Within BEEF-vdW, Na₃LiCl₃Br (space group P4/mmm) (remark: doubtful: the cell and its end members may not have kept one structure) is found to have a formation energy referenced to the Pm-3m phases of Li₄Cl₃Br and Na₄Cl₃Br of 21.07 meV per atom.